Calculations on Zr substituting for Hf in tetragonal SrHfO3 (I4/mcm) (1 in 8) with DFT-HSE06 (remark: doubtful: it includes the strain energy of another functional's geometry) yield a substitution energy E_sub of 0.21 eV.